Computed values

Crystal  Symmetry  Case  Functional  Remark  Formation energy [eV]
Pt14HfMg  P4/mmm, tetragonal  neutral platinum-site vacancy (site 1 of 5), pure-element reservoirs, 32-atom supercell  HSE06 hybrid DFT  doubtful: it includes the strain energy of another functional's geometry  1.05
Al5GaN5P  Cm, monoclinic  neutral aluminum-site vacancy (site 2 of 5), pure-element reservoirs, 36-atom supercell  DFT (PBEsol)  -  2.31
Sr2NaKBr6  R3, rhombohedral  neutral bromine-site vacancy (site 1 of 2), pure-element reservoirs, 30-atom supercell  r2SCAN meta-GGA  -  4.53
Pt2LaSrP2  P63/mmc, hexagonal  neutral native platinum interstitial, pure-element reservoirs, 48-atom supercell  r2SCAN meta-GGA  -  1.04
ZrGeSiN4  I212121  neutral N vacancy (4-fold site), 28-atom cell, from the pure elements  r2SCAN meta-GGA  -  2.98
BaSbAs2  C2/m, monoclinic  neutral hydrogen at an interstitial site, pure-element reservoirs, 32-atom supercell  mBEEF  doubtful: it includes the strain energy of another functional's geometry  1.04
Ga5In3Se8  P3m1, trigonal  neutral selenium-site vacancy (site 8 of 8), pure-element reservoirs, 64-atom supercell  DFT-LDA  doubtful: it includes the strain energy of another functional's geometry  2.07
Zn4TaZr5  P4/mmm, tetragonal  neutral antisite tantalum on the zinc sublattice (next to 6 Zn and 8 Zr), pure-element reservoirs, 40-atom supercell  r2SCAN meta-GGA  -  1.00
V2CS2  P-3m1, trigonal  neutral antisite sulfur on the carbon sublattice, pure-element reservoirs, 35-atom supercell  rVV10  -  0.45
Al3Nb12Ti  Pmmm, orthorhombic  neutral antisite aluminum on the niobium sublattice (site 4 of 5), pure-element reservoirs, 32-atom supercell  PET-OMat-S (machine-learned potential)  -  -0.19
Al2Ga2P3As  Cmm2, orthorhombic  neutral antisite aluminum on the arsenic sublattice, pure-element reservoirs, 32-atom supercell  r2SCAN meta-GGA  -  3.84
Nb7TaN5  Amm2, orthorhombic  neutral hydrogen at an interstitial site, pure-element reservoirs, 26-atom supercell  DFT (PBEsol)  -  -0.48
Al9NbTi2  I4/mmm, tetragonal  neutral antisite aluminum on the niobium sublattice, pure-element reservoirs, 48-atom supercell  HSE06 hybrid DFT  doubtful: it includes the strain energy of another functional's geometry  2.66
Mg2Ni3As  R-3m  neutral Ni vacancy, 24-atom cell, from the pure elements  r2SCAN meta-GGA  -  1.10
TiTaNi2Si2  Amm2  neutral Ti vacancy, 24-atom cell, from the pure elements  HSE06 hybrid DFT  doubtful: it includes the strain energy of another functional's geometry  3.05
InZnPd2  P4/mmm, tetragonal  neutral antisite indium on the palladium sublattice, pure-element reservoirs, 32-atom supercell  PET-OMAD-S (machine-learned potential)  -  1.54
Zn4P6N12Se  I-43m, cubic  neutral nitrogen-site vacancy, pure-element reservoirs, 46-atom supercell  DFT-LDA  doubtful: it includes the strain energy of another functional's geometry  4.38
Hg2CdTe3  Pmm2, orthorhombic  neutral mercury-site vacancy (site 3 of 3), pure-element reservoirs, 24-atom supercell  r2SCAN+SOC  doubtful: it includes the strain energy of another functional's geometry  1.75
Cu2Ag7  C2/m, monoclinic  neutral boron at an interstitial site, 36-site supercell, μ_Cu at the Cu-rich limit  DFT (PBEsol)  -  1.48
Ti3CAsN  P-3m1  neutral N-on-As antisite, 48-atom cell, from the pure elements  HSE06 hybrid DFT  doubtful: it includes the strain energy of another functional's geometry  0.84
Y4As3Sb  Cmmm, orthorhombic  neutral yttrium-site vacancy (next to 5 As and 1 Sb), pure-element reservoirs, 32-atom supercell  PET-OMAD-S (machine-learned potential)  -  5.63
AlNb4C2As  P-6m2, hexagonal  neutral antisite aluminum on the arsenic sublattice, pure-element reservoirs, 32-atom supercell  SevenNet-0 (machine-learned potential)  -  0.72
Ag2Na4PSb  Amm2, orthorhombic  neutral antisite sodium on the silver sublattice, pure-element reservoirs, 32-atom supercell  r2SCAN meta-GGA  -  0.27
InGa3As3Sb  Amm2  neutral Ga vacancy (next to 2 As and 2 Sb), 32-atom cell, from the pure elements  DFT-LDA  doubtful: it includes the strain energy of another functional's geometry  2.64